First-principles data

reaction Ir(hfac)(CO)2(g) + BH3(g) → Ir(s) + BH2OC(CF3)(CHC(CF3)(O))(g) + 2 CO(g) + 1/2 H2(g), hfac: hexafluoroacetylacetonate
functional: ωB97M-V with measured sublimation enthalpies
remark: this method missed its lab check
reaction enthalpy at 298 K: -1.07 eV

the reaction 5 Ti(CH3)Cl3(g) + 54 SiH2I2(g) → Ti5Si3(s) + 36 SiHI3(g) + 15 SiH3Cl(g) + 11 H2(g) + 5 CH4(g)
functional: ωB97M(2) with measured sublimation enthalpies and rev-vdW-DF2's formation energy of the solid
remark: the same calculation in ωB97M-V missed its lab check
reaction enthalpy at 298 K: -6.06 eV

reaction Cu(hfac)(vtms)(g) + 4 O2(g) + 5/3 NH3(g) → Cu(s) + vtms(g) + 5 CO2(g) + 5/6 N2(g) + 6 HF(g), hfac: hexafluoroacetylacetonate, vtms: vinyltrimethylsilane, SiC5H12
functional: ωB97M(2) with measured sublimation enthalpies
remark: the same calculation in ωB97M-V missed its lab check
reaction enthalpy at 298 K: -19.15 eV

reaction WOF4(g) + 3 H2(g) → W(s) + H2O(g) + 4 HF(g)
functional: CCSD(T) with measured sublimation enthalpies
reaction enthalpy at 298 K: 1.46 eV

reaction 1/2 [ScBr3]2(g) + 15/2 SiH2I2(g) → ScSi(s) + 5 SiHI3(g) + 3/2 SiBr2(g) + 5 H2(g)
functional: ωB97M(2) with measured sublimation enthalpies and rev-vdW-DF2's formation energy of the solid
remark: the same calculation in ωB97M-V missed its lab check
reaction enthalpy at 298 K: 3.29 eV

reaction Ni(tmeda)Cl2(g) + H2O(g) → Ni(s) + tmeda(g) + 1/2 O2(g) + 2 HCl(g), tmeda: tetramethylethylenediamine
functional: ωB97M(2) with measured sublimation enthalpies
remark: the same calculation in ωB97M-V missed its lab check
reaction enthalpy at 298 K: 3.91 eV

reaction Pt(CH2CHCH2)2(g) + 2 CH3CH2I(g) + H2(g) → Pt(s) + 5 C2H4(g) + 2 HI(g)
functional: ωB97M(2) with measured sublimation enthalpies
remark: the same calculation in ωB97M-V missed its lab check
reaction enthalpy at 298 K: 1.39 eV